clean iridium (111) surface, ordered monolayer of the carboxylic acid C13H26O2 (R-COOH → RCOO* + ½ H2, R = dodecyl), 4.49 molecules per nm², 2 per cell by optB88-vdW on rev-vdW-DF2 geometries (remark: not checked against measurements; noisy by about 0.05 eV) -> work function of the uncoated surface 5.77 eV
clean aluminum (111) surface, ordered monolayer of the alkyne C10H18 (R-C≡CH → RCC* + ½ H2, R = octyl), 4.15 molecules per nm², 2 per cell by BEEF-vdW on rev-vdW-DF2 geometries (remark: not checked against measurements) -> work function of the uncoated surface 4.27 eV